Within revPBE, Al2CuNi (space group P4/mmm, No. 123) (+1% biaxial strain in the (001) plane) is found to have a density of states within about 0.2 eV of the Fermi level of 0.252 states/eV per atom.
Co3Ge2Nb3Si (space group P-6, No. 174) was studied in RPBE, where its density of states within about 0.2 eV of the Fermi level equals 0.842 states/eV per atom, its spin polarisation near the Fermi level equals -20.94 % and its largest spin moment on one atom equals 0.232 μB.
Ag2Cu3PdSn2 (space group Pm, No. 6) (+1.5% shear strain between [010] and [001]) was studied in PBE, where its density of states within about 0.2 eV of the Fermi level equals 0.304 states/eV per atom, its energy relative to the unstrained cell equals 0.353 meV/atom and its shear stress equals 0.455 GPa.
Within PBEsol, Ag3Cu3PSn (space group Pmm2, No. 25) is found to have a density of states within about 0.2 eV of the Fermi level of 0.244 states/eV per atom.
ScSe2Te2V (space group P-6m2, No. 187) was studied in LDA, where its density of states within about 0.2 eV of the Fermi level equals 0.675 states/eV per atom, its spin polarisation near the Fermi level equals -3.24 % and its largest spin moment on one atom equals 1.297 μB.
Within PW91, ordered Zr0.5Hf0.5N (space group P4/mmm, No. 123) is found to have a density of states within about 0.2 eV of the Fermi level of 0.303 states/eV per atom and a mean Fermi velocity of 10.35 10⁵ m/s.
SnWSe4 (space group P2/m) (at 3 GPa) was studied in rev-vdW-DF2, where its density of states within about 0.2 eV of the Fermi level equals 0.397 states/eV per atom.
Within PBEsol, O6RuSr2Zr (space group I4/m, No. 87) is found to have a density of states within about 0.2 eV of the Fermi level of 0.268 states/eV per atom, a spin polarisation near the Fermi level of -93.96 % and a largest spin moment on one atom of 1.389 μB.